Simulation summary

Li2TaNbO6 [R3], neutral Nb-on-Ta antisite, 40-atom cell, from the pure elements | PBE (remark: doubtful: it includes the strain energy of another functional's geometry) | formation energy 0.73 eV
NbS2Te2W [P-6m2], Te_i^{0}, 24-atom host supercell, chemical potentials taken from the elemental phases | optB88-vdW (remark: doubtful: it includes the strain energy of another functional's geometry) | formation energy 4.58 eV
InGaN2 [P3m1], neutral Ga vacancy (site 1 of 2), 32-atom cell, from the pure elements | PBEsol | formation energy 6.73 eV
Al2AsP [P-4m2], Al_P^{0}, 32-atom host supercell, chemical potentials taken from the elemental phases | PW91 (remark: doubtful: it includes the strain energy of another functional's geometry) | formation energy 3.96 eV
chalcopyrite AgInSe2 [I-42d], V_Ag^{0}, 32-atom host supercell, chemical potentials taken from the elemental phases | r2SCAN | formation energy 1.03 eV
Zr3Ta2C5 [C2/m], neutral C vacancy (site 2 of 3), 30-atom cell, from the pure elements | r2SCAN+SOC (remark: doubtful: it includes the strain energy of another functional's geometry) | formation energy 0.82 eV
Al3BAs4 [R3m], neutral As vacancy (site 4 of 4), 32-atom cell, from the pure elements | PBE (remark: doubtful: it includes the strain energy of another functional's geometry) | formation energy 3.30 eV
LuNbO4 [P2/c], V_Nb^{0}, 24-atom host supercell, chemical potentials taken from the elemental phases | PBEsol | formation energy 16.97 eV